Ga4TeSeS2 (space group #6)
functional: rSCAN
hole mass (harmonic mean over directions): 0.762 m_e

RuNiAl3(100) (space group #107), t_film = 6.1 Å
functional: r²SCAN
surface energy: 2.5 J/m2